Computed values

orthorhombic KCuS (space group Cmcm) was studied in PET-MAD-S 1.6 (machine-learned potential), where its formation energy equals -0.88 eV per atom.